With DFT-r2SCAN, we obtain for Ca$_2$Rh$_3$PtGe$_4$ (space group No. 115) (remark: metallic, and in good metals electrons carry most of the heat) a bulk over shear modulus of 3.61, a longitudinal sound speed of 4.65 km/s, a transverse sound speed of 2.09 km/s, a mean sound speed of 2.36 km/s, a Debye temperature of 268 K and a minimum lattice thermal conductivity of 0.72 W/(m K).
With DFT-r2SCAN, we obtain for PrAgSn (space group P63mc) (remark: metallic, and in good metals electrons carry most of the heat) a bulk over shear modulus of 1.73, a longitudinal sound speed of 4.01 km/s, a transverse sound speed of 2.29 km/s, a mean sound speed of 2.54 km/s, a Debye temperature of 256 K and a minimum lattice thermal conductivity of 0.55 W/(m K).
With DFT-r2SCAN, we obtain for YAuIn$_2$ (space group No. 139) (remark: metallic, and in good metals electrons carry most of the heat) a bulk over shear modulus of 2.23, a longitudinal sound speed of 3.55 km/s, a transverse sound speed of 1.88 km/s, a mean sound speed of 2.10 km/s, a Debye temperature of 220 K and a minimum lattice thermal conductivity of 0.50 W/(m K).
With DFT-r2SCAN, we obtain for Ba$_3$SrPt$_2$O$_9$ (space group No. 164) (remark: metallic, and in good metals electrons carry most of the heat) a bulk over shear modulus of 2.12, a longitudinal sound speed of 5.01 km/s, a transverse sound speed of 2.70 km/s, a mean sound speed of 3.01 km/s, a Debye temperature of 365 K and a minimum lattice thermal conductivity of 0.96 W/(m K).